Q: What does GGA-PBEsol give for SrZnF$_4$ (C2/c, No. 15)?
A: The a-axis lattice constant is 7.692 Å, the b lattice parameter is 11.62 Å and the unit-cell parameter c is 5.439 Å.